PBEsol run on SrNbF6 (space group Fm-3m) finished: DOS within ~0.2 eV of EF = 1.741 states/eV per atom